Crystal; Symmetry; Theory; Result
trigonal LaHfSbO6; P312; HSE06 hybrid DFT; calculated band gap 5.20 eV
YPu4O10; I4/m; r2SCAN+U; "Y 4d PDOS at EF (states/eV/Y atom) 0.028; Pu 6d PDOS at EF (states/eV/Pu atom) 0.013; Pu 5f PDOS at EF (states/eV/Pu atom) 0.49; O 2p PDOS at EF (states/eV/O atom) 0.17"